Calculated properties

HSEsol run on ordered Mg0.25Cd0.75S [P-43m] finished: calculated minimum direct band gap = 2.59 eV, calculated E_g (with SOC) = 2.56 eV, crystallographic density D_x = 4.23 g/cm^3, formation energy with respect to competing phases = 18 meV atom⁻¹